Computed values

Within r²SCAN, Zr at the Σ13 (431) symmetric tilt grain boundary about [-111] in bcc Mo (1.01 nm² per solute atom) (remark: not checked against measurements) is found to have a free-surface segregation energy from a substitutional site in bulk Mo (negative if bound) (solute left where the cleavage finds it) of -1.01 eV.
SiF3 adsorbed on Co/Si-terminated CoSi2(110) was studied in optB88-vdW//rev-vdW-DF2 (remark: the same calculation in rev-vdW-DF2 missed its lab check), where its formation energy (against HF(g), SiH4(g) and H2(g)) equals -4.78 eV.
Within r²SCAN, an unsupported nanowire of diameter 0.84 nm with its axis along [001], made of RhSi (Pnma) (26-atom Rh13Si13 repeat unit) (remark: partly reconstructed from the ideal cut) is found to have a mean change in bond length on relaxing from the ideal cut of -0.6 % and a largest distance between nuclei across the wire of 7.5 Å.
An O atom (bonded to 3 Ga; 3.80 Å from the defect) at an O vacancy holding one H (charge +1; as H on metal; the missing O was bonded to 1 In and 2 Ga; nearest metals Ga at 1.8 Å, Ga at 1.9 Å, In at 2.4 Å, Ga at 3.2 Å and Ga at 3.5 Å) in a-InGaZnO (In:Ga:Zn = 1:4:1) was studied in HSE06 on r2SCAN geometries (remark: such values missed their lab check; a learned potential made the glass), where its quadrupole coupling C_Q of ¹⁷O equals 5.96 MHz.
Within PBEsol on HSE06 geometries, the F_O–H_i center in zircon-type ZrSiO4 (charge +1, spin 1/2, about C1 symmetry, nucleus: F with 1 Si at 1.66 Å and 2 Zr at 2.35 to 2.54 Å, part of the defect, 2.35 Å from the atom with the most spin) (remark: this charge is never the stable one; in a test radical the isotropic part was over 25% off the all-electron value) is found to have an isotropic ¹⁹F hyperfine coupling a of 101 MHz and an axial ¹⁹F hyperfine coupling b (A∥ = a + 2b) of 11.9 MHz.
B on Mg's site next to Ti on Mg's site in MgO (Fm-3m) (charge +3, Cs symmetry, local vibrational mode: the 2nd highest of 4) was studied in PBEsol at r2SCAN's lattice (remark: its lab check passed, but had no case like this), where its harmonic wavenumber equals 1135 cm-1.
Within HSE06-D3(BJ)//r2SCAN+rVV10, a neutral Ge atom on Ga's site in clean GaP(110) surface (1.25 nm² supercell) (remark: r2SCAN+rVV10 missed its lab check; its electronic state is in doubt) is found to have a segregation energy from the sixth atomic layer to the top atomic layer (negative if favourable) of -1.12 eV, a segregation energy from the sixth atomic layer to the second atomic layer (negative if favourable) of -0.50 eV, a segregation energy from the sixth atomic layer to the third atomic layer (negative if favourable) of -0.37 eV and a segregation energy from the sixth atomic layer to the fourth atomic layer (negative if favourable) of -0.24 eV.
Within LAK on r2SCAN geometries, an O atom (bonded to 1 Ga and 2 Zn; 3.20 Å from the defect) at interstitial H (charge -1; as a hydroxyl; nearest metals Zn at 2.3 Å, Zn at 2.4 Å, In at 2.4 Å, Zn at 2.5 Å and Ga at 3.3 Å) in a-InGaZnO (In:Ga:Zn = 2:1:2) (remark: such values missed their lab check; a learned potential made the glass; it may ionize in a larger cell; metals trap two of the electrons, and in HSE06 such forms are almost never as stable as charge +1) is found to have a quadrupole coupling C_Q of ¹⁷O of 4.42 MHz.
Within RPBE, a single Pd adatom at a close-packed step of Au(100) (remark: the same calculation in r2SCAN+rVV10 missed its lab check on metal adatoms) is found to have an adsorption energy at the step's foot, from the free atom (negative if bound) of -2.739 eV.
Within HSE06 on r2SCAN geometries, an O atom (bonded to 2 In and 2 Zn; 3.22 Å from the defect) at an O vacancy (charge +2; the missing O was bonded to 2 In and 1 Zn; nearest metals In at 2.1 Å, Zn at 2.4 Å, In at 3.0 Å, Zn at 3.0 Å and In at 3.2 Å) in amorphous In-Zn-O with In:Zn = 2:1 (remark: such values missed their lab check; a learned potential made the glass; includes a lasting rearrangement of the glass; the sign means little, as η is near 1) is found to have a quadrupole coupling C_Q of ¹⁷O of -1.78 MHz.
An O atom (bonded to 3 In and 1 Ga; 3.59 Å from the defect) at interstitial H (charge +1; as a hydroxyl; nearest metals In at 2.5 Å, In at 2.6 Å, In at 2.8 Å, Ga at 2.9 Å and In at 3.0 Å) in amorphous In-Ga-O with In:Ga = 2:1 was studied in r²SCAN (remark: such values missed their lab check; a learned potential made the glass; includes a lasting rearrangement of the glass), where its quadrupole coupling C_Q of ¹⁷O equals 1.55 MHz and its field-gradient asymmetry η equals 0.67.
Within r2SCAN+rVV10, an N atom (bonded to 2 C and W, and to Ru of the surface) of intact adsorbed W(NtBu)2(NMe2)2 on bare Ru(0001) (coverage 0.63 per nm²) (remark: partly dissociated, with a bond stretched by over 18%; at best metastable, as a reacted form is lower) is found to have a shortest bond length N-C of 1.45 Å, a longest bond length N-C of 1.46 Å, a bond length N-W of 2.36 Å, a bond length N-Ru (to the surface) of 2.15 Å and a height above the adsorbate-free surface's top heavy atom of 2.2 Å.
The Sr_Hf–V_O center in ZrHfO4 (Pc) (polar o-phase, (001) planes stacked Hf/Zr/Hf/Zr, q = 0, O site with 2 × d(Hf–O) of 2.04–2.13 Å and 1 × d(Zr–O) of 2.17 Å) was studied in r²SCAN, where its Bader charge of O (one atom 2.4 Å from the defect's centre) equals -1.32 e, its Bader charge of O (one atom 2.5 Å from the defect's centre) equals -1.36 e, its Bader charge of O (one atom 2.6 Å from the defect's centre) equals -1.33 e, its Bader charge of O (one atom 2.7 Å from the defect's centre) equals -1.30 e, its Bader charge of O (mean over 2 atoms 2.9 Å from the defect's centre) equals -1.33 e and its Bader charge of Hf (one atom 3.0 Å from the defect's centre) equals 2.59 e.
Within r²SCAN, a Zn atom (neighbours O at 1.90, 2.07 and 2.08 Å; H at 1.57 Å; nearest metal In at 3.07 Å; 1.57 Å from the defect) at an O vacancy holding one H (charge -1; as H on metal; the missing O was bonded to 3 In and 1 Zn; nearest metals In at 2.0 Å, In at 2.0 Å, Zn at 2.3 Å, In at 2.7 Å and Zn at 3.2 Å) in amorphous In-Ga-Zn oxide (In:Ga:Zn = 4:2:3) (remark: such values missed their lab check; a learned potential made the glass; it may ionize in a larger cell; metals trap two of the electrons, and in HSE06 such forms are almost never as stable as charge +1; the sign means little, as η is near 1) is found to have a quadrupole coupling C_Q of ⁶⁷Zn of 31.9 MHz and a field-gradient asymmetry η of 0.91.
a (111)-stacked superlattice of perovskite-structured SrTiO3 and BaZrO3 (2/2 cation-layer repeat, stress σ = 0, SG P1, axes apc ≤ bpc ≤ cpc) was studied in PBEsol on r2SCAN+rVV10 geometries (remark: not checked against measurements), where its mean Born effective charge of Ti along a equals 6.79 e, its mean Born effective charge of Ti along b equals 6.79 e, its mean Born effective charge of Ti along c equals 6.79 e, its mean Born effective charge of Zr along a equals 6.50 e, its mean Born effective charge of Zr along b equals 6.50 e and its mean Born effective charge of Zr along c equals 6.50 e.
Ni(CH2CHCH2)Cp adsorbed on Ni-terminated δ-Ni2Si(100) (axes b < a < c) precovered with 2.9 N(CH3)2 per nm² (supercell area of 1.05 nm²) was studied in r2SCAN+rVV10//rev-vdW-DF2 (remark: the same calculation in rev-vdW-DF2 missed its lab check on clean surfaces; it binds differently on the clean surface), where its change in adsorption energy from the clean surface (positive if weaker) equals 1.96 eV.